- a-InGaZnO₄ (cooling rate 270 K/ps), O atom (bonded to 1 In, 1 Ga and 1 Zn; 3.56 Å from the defect) at an O vacancy (charge 0; the missing O was bonded to 2 In, 1 Ga and 1 Zn; nearest metals Ga at 1.5 Å, Zn at 2.2 Å, In at 2.3 Å, In at 2.8 Å and Ga at 3.3 Å): LAK on r2SCAN geometries (remark: such values missed their lab check; a learned potential made the glass) C_Q (e²qQ/h) of ¹⁷O 4.68 MHz